{"compound": "cubic AuBrRb2", "space_group": "No. 225", "method": "vdW-DF-cx", "formation energy from the elements [eV per atom]": -1.16}
{"compound": "hexagonal CSbSc2", "space_group": "No. 194", "method": "AM05", "formation energy from the elements [eV per atom]": -0.78}